DFT results

| compound | case | functional | remark | result |
|---|---|---|---|---|
| amorphous MoN with one Mo atom replaced by V | site-averaged | DFT-r2SCAN | not checked against measurements; a learned potential made the glass; only 2 sites gave a value; sites were chosen for an easy hop of the host's atom | binding energy to a neighboring Mo vacancy (positive = attractive) -0.05 eV; relative activation energy for vacancy hopping vs Mo (barrier difference less binding) -0.28 eV |
| Ta on Mo's site in amorphous Mo2C | mean over sites | RPBE on r2SCAN geometries | not checked against measurements; a learned potential made the glass; sites were chosen for an easy hop of the host's atom | binding energy to a neighboring Mo vacancy (positive = attractive) 0.07 eV; migration barrier into a neighboring Mo vacancy 0.86 eV; relative activation energy for vacancy hopping vs Mo (barrier difference less binding) -0.19 eV |